{"compound": "Bi3Ca5F", "space_group": "I4/mcm", "system": "O-on-F substitution (O_F), at the allowed chemical potentials that minimize its formation energy", "method": "r2SCAN+rVV10 with HSE06 band edges", "formation energy (E_F = E_g/2) [eV]": -0.12}
{"compound": "HfO2", "space_group": "Pca21", "system": "Pd on Hf's site, in the growth that favours it most", "method": "r2SCAN with HSE06 band edges", "ΔE_f(q = -4) with the Fermi energy at the VBM [eV]": 15.30}
{"compound": "Pb2In2RbCs", "space_group": "P4mm", "method": "r2SCAN", "density of states at the Fermi level with spin-orbit coupling [per eV per atom]": 0.11}
{"compound": "Y6Ge3S14", "space_group": "P3", "method": "HSE06 with spin–orbit coupling", "undoped conductivity σ divided by scattering time τ at 900 K [×10¹⁸ per Ω m s]": 5.4e-05}
{"compound": "Sr3P4O13 (strontium tetraphosphate)", "space_group": "P-1", "system": "free holes", "method": "HSE06 with spin–orbit coupling", "remark": "The holes are so heavy that they may hop rather than move in bands, which the calculation assumes", "thermoelectric power (TEP) at 300 K with doping of 1e+21 per cubic centimetre [μV/K]": 115}
{"compound": "Ir4Er5Si10", "space_group": "P4/mbm", "method": "r2SCAN", "V_zz at the Ir nucleus [×10²¹ V/m²]": -8.27, "Ir-site field-gradient asymmetry parameter": 0.53, "magnitude of e²qQ/h at the Ir site [MHz]": 163, "highest zero-field quadrupole resonance frequency of the Ir nuclei [MHz]": 85.3}
{"compound": "FeMn2Ti3", "space_group": "P4/mmm", "method": "r2SCAN", "mean spins by Hirshfeld partitioning (Mn) [μB]": 1.81, "mean spins by Hirshfeld partitioning (Fe) [μB]": 1.27}
{"compound": "Rb2K2HgP2", "space_group": "R-3m", "method": "r2SCAN+rVV10", "V_zz at the Hg nucleus [×10²¹ V/m²]": -76.2, "Hg-site field-gradient asymmetry parameter": 0.00, "magnitude of e²qQ/h at the Hg site [MHz]": 713, "highest zero-field quadrupole resonance frequency of the Hg nuclei [MHz]": 357}
{"compound": "Cu2Y2O2SeS", "space_group": "P4mm", "method": "r2SCAN with spin–orbit coupling", "thermopower of the undoped material at 900 K assuming DOS-proportional scattering [μV/K]": -1001}
{"compound": "IrScSrO6", "space_group": "P312", "method": "r2SCAN", "V_zz at the Ir nucleus [×10²¹ V/m²]": 2.22, "Ir-site field-gradient asymmetry parameter": 0.00, "magnitude of e²qQ/h at the Ir site [MHz]": 43.7, "highest zero-field quadrupole resonance frequency of the Ir nuclei [MHz]": 21.9}
{"compound": "CrVP2", "space_group": "Pmc21", "method": "r2SCAN with spin–orbit coupling", "MAE per unit volume [MJ/m³]": 0.063, "MCA energy [meV per magnetic atom]": 0.011}
{"compound": "CdxZn1−xSnAs2 (x = 0.9)", "space_group": "I-42d", "system": "random solid solution", "method": "HSE06", "calculated band gap [eV]": 0.3}
{"compound": "Al5AuCo4", "space_group": "P4/mmm", "system": "197Au Mössbauer spectrum", "method": "r2SCAN", "QS(Au) [mm/s]": 0.57, "V_zz at the Au nucleus [×10²¹ V/m²]": 5.00, "Au-site field-gradient asymmetry parameter": 0.65}
{"compound": "PtCs2O2", "space_group": "I4/mmm", "method": "r2SCAN with spin–orbit coupling", "orbital magnetic moment of oxygen with spins along c [Bohr magnetons]": -0.026, "m_orb(Pt) for M ∥ b [Bohr magnetons]": 0.248}
{"compound": "monoclinic CaGa4O7 (20-1)/hexagonal BaAgP (0001) interface", "method": "r2SCAN+rVV10", "work of separation per unit area [J m-2]": 1.79, "dipole potential step across the interface [eV]": 1.69}
{"compound": "InZnZr", "space_group": "C2/m", "method": "r2SCAN", "distance to the convex hull [meV/atom]": 41}
{"compound": "ZnGeAsP", "space_group": "I212121", "method": "r2SCAN", "hole polaron effective mass [mₑ]": 0.35}
{"compound": "tetragonal niobium arsenide (001) on top of trigonal Ag2BaS2 (10-11)", "method": "r2SCAN+rVV10 with HSE06 band edges", "remark": "this method failed a lab check: a barrier's change between two metals on one substrate", "Schottky barrier height for electrons [eV]": 1.30, "Schottky barrier height for holes [eV]": 0.69}
{"compound": "ZnIrNi", "space_group": "C2/m", "system": "193Ir Mössbauer spectrum", "method": "r2SCAN", "QS(Ir) [mm/s]": -0.59, "V_zz at the Ir nucleus [×10²¹ V/m²]": -3.45, "Ir-site field-gradient asymmetry parameter": 0.84}
{"compound": "C12H11N3O3", "space_group": "P-1", "method": "r2SCAN+rVV10 shifted to the HSE06 gap", "Abbe number": 5.5}
{"compound": "IrNi2V", "space_group": "I-4m2", "system": "193Ir Mössbauer spectrum", "method": "r2SCAN", "QS(Ir) [mm/s]": 0.05, "V_zz at the Ir nucleus [×10²¹ V/m²]": 0.30, "Ir-site field-gradient asymmetry parameter": 0.00}
{"compound": "ordered Mg0.2Cd0.8S", "space_group": "R3m", "method": "r2SCAN with spin–orbit coupling", "undoped a-axis Seebeck coefficient at 900 K [μV/K]": -682, "Seebeck coefficient along c at zero doping and T = 900 K [μV/K]": -972}
{"compound": "K2PtP2", "space_group": "Cmcm", "method": "r2SCAN+rVV10 shifted to the HSE06 gap", "direct absorption coefficient at 589 nm [per μm]": 21}
{"compound": "Pt2PrB2C", "space_group": "I4/mmm", "method": "r2SCAN", "V_zz at the C nucleus [×10²¹ V/m²]": -2.61}